Simulation summary

[DFT (PBEsol)] polar orthorhombic (Pca21) Hf0.5Zr0.5O2, (101) film at -3% biaxial strain, one quasi-random Hf16Zr16O64 cell, uniform polarization reversal with oxygen crossing the cation planes, through Pbcm (remark: not checked against measurements): switching barrier = 115.9 meV per formula unit, spontaneous polarization (half the charge switched along c) = 64.8 μC/cm²
[HSE06 on r2SCAN+rVV10 geometries] HfO₂ (polar orthorhombic, No. 29) doped with Y and Ta on 6.25% and 6.25% of the cation sites respectively, (001) film with εxx = εyy = +2% in the film plane, one Hf₂₈Y₂Ta₂O₆₄ SQS supercell, homogeneous reversal, former spacer layers carrying the polarization afterwards and former polar layers acting as spacers (remark: not checked against measurements; the path passes a structure below both polar states; may be too low, as this method's own top may lie elsewhere): switching barrier = 5.5 meV per formula unit
[DFT-LDA] wurtzite Al0.75Sc0.25N with Zn on 4.17% of the cation sites and Zr on 4.17% of the cation sites, stress-free, one quasi-random Al32Sc12Zr2Zn2N48 cell, lowest unconstrained path found for polarization reversal in 48 formula units (remark: not checked against measurements): switching barrier = 65.5 meV per formula unit
[r2SCAN meta-GGA] ZrO₂ (polar orthorhombic, No. 29) doped with Y on 6.25% of cation sites and Cl on 3.12% of anion sites, zero stress, single Zr₃₀Y₂O₆₂Cl₂ SQS cell, homogeneous polarization switching with polar and spacer layers interchanged (remark: not checked against measurements; another path to the same state is lower): switching barrier = 61.4 meV per formula unit
[r2SCAN meta-GGA] wurtzite GaN alloyed with Sr and Zr at 12.5% and 12.5% of the cation sites, respectively, stress-free, one Ga₃₆Sr₆Zr₆N₄₈ SQS, homogeneous ferroelectric reversal along the path through the layered-hexagonal nonpolar reference (remark: not checked against measurements): switching barrier = 333.1 meV per formula unit, energy of the reversed state relative to the start, with the dopants left in place = -4.2 meV per formula unit, spontaneous polarization (half the charge switched along c) = 117.4 μC/cm²
[DFT (PBEsol)] polar orthorhombic (Pca21) HfO2 with Gd on 6.25% of the cation sites and compensating vacancies on 1.56% of the O sites, (001) film at -3% biaxial strain, one quasi-random Hf30Gd2O63 cell, uniform polarization reversal through the tetragonal structure (remark: not checked against measurements): switching barrier = 65.5 meV per formula unit, energy of the reversed state relative to the start, with the dopants left in place = 26.3 meV per formula unit, spontaneous polarization (half the charge switched along c) = 57.3 μC/cm²
[DFT-LDA] Tm-doped polar orthorhombic HfO₂ (Pca2₁) with Tm on 6.25% of cation sites and charge-compensating vacancies on 1.56% of O sites, zero pressure, single Hf₃₀Tm₂O₆₃ SQS realization, uniform (no nucleation or domain walls) switching via Pbcm with through-plane O displacement past the cations (remark: not checked against measurements): switching barrier = 164.0 meV per formula unit, energy of the reversed state relative to the start, with the dopants left in place = 2.5 meV per formula unit, spontaneous polarization (half the charge switched along c) = 66.9 μC/cm²
[HSE06 on r2SCAN+rVV10 geometries] In-doped polar orthorhombic ZrO₂ (Pca2₁) with In on 6.25% of cation sites and charge-compensating vacancies on 1.56% of O sites, (001) film with εxx = εyy = -2% in the film plane, one Zr₃₀In₂O₆₃ SQS supercell, homogeneous reversal, former spacer layers carrying the polarization afterwards and former polar layers acting as spacers (remark: not checked against measurements): switching barrier = 36.0 meV per formula unit
[DFT (PBEsol)] charge-compensated La/Gd co-doped polar orthorhombic Hf₀.₅Zr₀.₅O₂ (Pca2_1) with La on 6.25% and Gd on 6.25% of cation sites and vacancies on 3.12% of O sites, σ = 0, Hf₁₄Zr₁₄La₂Gd₂O₆₂ SQS (one configuration), lowest path found for P reversal of 32 f.u., no constraint on the path (remark: not checked against measurements): switching barrier = 75.3 meV per formula unit
[DFT-LDA] wurtzite ZnS doped with 41.7% Cd on the cation sites, stress-free, one Zn₂₈Cd₂₀S₄₈ SQS, homogeneous ferroelectric reversal along the path through the layered-hexagonal nonpolar reference (remark: not checked against measurements): switching barrier = 288.0 meV per formula unit, energy of the reversed state relative to the start, with the dopants left in place = -0.2 meV per formula unit, spontaneous polarization (half the charge switched along c) = 61.3 μC/cm²
[DFT (PBEsol)] wurtzite GaN alloyed with Ca and Hf at 16.7% and 16.7% of the cation sites, respectively, (0001) thin film, 0% epitaxial strain, one Ga₃₂Ca₈Hf₈N₄₈ SQS supercell, lowest unconstrained path found for ferroelectric switching of 48 f.u. (remark: not checked against measurements): switching barrier = 78.2 meV per formula unit
[DFT (PBEsol)] Mg-doped polar orthorhombic Hf₀.₅Zr₀.₅O₂ (Pca2₁) with Mg on 6.25% of cation sites and charge-compensating vacancies on 3.12% of O sites, (001) film with εxx = εyy = 0% in the film plane, one Hf₁₅Zr₁₅Mg₂O₆₂ SQS supercell, homogeneous reversal, former spacer layers carrying the polarization afterwards and former polar layers acting as spacers (remark: not checked against measurements): switching barrier = 50.2 meV per formula unit, energy of the reversed state relative to the start, with the dopants left in place = 39.0 meV per formula unit, spontaneous polarization (half the charge switched along c) = 45.7 μC/cm²
[r2SCAN meta-GGA] ZrO₂ (polar orthorhombic, No. 29) doped with Ge and Sn on 6.25% and 6.25% of the cation sites respectively, stress-free, single Zr₂₈Ge₂Sn₂O₆₄ special quasirandom structure, collective polarization reversal through the nonpolar tetragonal intermediate (remark: not checked against measurements): switching barrier = 17.3 meV per formula unit, energy of the reversed state relative to the start, with the dopants left in place = 9.7 meV per formula unit, spontaneous polarization (half the charge switched along c) = 34.9 μC/cm²
[DFT (PBEsol)] polar orthorhombic (Pca21) HfO2 with Ce on 12.5% of the cation sites, (001) film at -2% biaxial strain, one quasi-random Hf28Ce4O64 cell, uniform polarization reversal through the tetragonal structure (remark: not checked against measurements): switching barrier = 52.1 meV per formula unit, energy of the reversed state relative to the start, with the dopants left in place = 5.1 meV per formula unit, spontaneous polarization (half the charge switched along c) = 53.7 μC/cm²
[r2SCAN+rVV10] Ba-doped polar orthorhombic Hf₀.₅Zr₀.₅O₂ (Pca2₁) with Ba on 3.12% of cation sites and charge-compensating vacancies on 1.56% of O sites, (001) thin film, -3% epitaxial strain, one Zr₁₆Hf₁₅BaO₆₃ SQS supercell, lowest unconstrained path found for ferroelectric switching of 32 f.u. (remark: not checked against measurements; the path passes a structure below both polar states): switching barrier = 23.5 meV per formula unit
[r2SCAN meta-GGA] HfO₂ (polar orthorhombic, No. 29) doped with Sc on 6.25% of cation sites and H on 3.12% of anion sites, stress-free, single Hf₃₀Sc₂O₆₂H₂ special quasirandom structure, collective polarization reversal through the nonpolar tetragonal intermediate (remark: not checked against measurements): switching barrier = 79.3 meV per formula unit, energy of the reversed state relative to the start, with the dopants left in place = 5.8 meV per formula unit, spontaneous polarization (half the charge switched along c) = 49.9 μC/cm²